Calculations on rhombohedral BiGeTe₃ (space group R3̄, #148) (temperature: 900, bands: hse06, doping: 20) with Boltzmann transport at a constant relaxation time (r²SCAN's bands fitted to HSE06's, with spin-orbit coupling) yield a S (p-type, 10²⁰ cm⁻³, 900 K, constant τ) of 243 μV/K, a p-type conductivity mass at 900 K and a doping level of 10²⁰ cm⁻³ of 0.69 m_e, a p-type Nv*K* at 900 K and a carrier density of 10²⁰ cm⁻³ of 1.8, a maximum p-type power factor at 900 K (τ = 10 fs) of 29.6 μW/(cm K²), a maximum p-type power factor along the best axis at 900 K (τ = 10 fs) of 34.0 μW/(cm K²) and a p-type PF_best/PF_worst at 900 K and the optimal doping for the best axis of 1.6.
With Boltzmann transport at a constant relaxation time (r²SCAN's bands fitted to HSE06's, without spin-orbit coupling), we obtain for La3Au3Bi4 (space group I-43d) (temperature: 900, bands: hse06, doping: 20) a S (p-type, 10²⁰ cm⁻³, 900 K, constant τ) of 372 μV/K, a p-type conductivity mass at 900 K and a doping level of 10²⁰ cm⁻³ of 1.48 m_e, a p-type Nv*K* at 900 K and a carrier density of 10²⁰ cm⁻³ of 2.7, a maximum p-type power factor at 900 K (τ = 10 fs) of 55.2 μW/(cm K²), a maximum p-type power factor along the best axis at 900 K (τ = 10 fs) of 55.2 μW/(cm K²) and a p-type PF_best/PF_worst at 900 K and the optimal doping for the best axis of 1.0.
Calculations on La3Au3Bi2Sb2 (space group I213) (temperature: 900, bands: hse06, doping: 20) with Boltzmann transport at a constant relaxation time (r²SCAN's bands fitted to HSE06's, without spin-orbit coupling) yield a S (p-type, 10²⁰ cm⁻³, 900 K, constant τ) of 351 μV/K, a p-type conductivity mass at 900 K and a doping level of 10²⁰ cm⁻³ of 1.55 m_e, a p-type Nv*K* at 900 K and a carrier density of 10²⁰ cm⁻³ of 1.9, a maximum p-type power factor at 900 K (τ = 10 fs) of 41.8 μW/(cm K²), a maximum p-type power factor along the best axis at 900 K (τ = 10 fs) of 41.8 μW/(cm K²) and a p-type PF_best/PF_worst at 900 K and the optimal doping for the best axis of 1.0.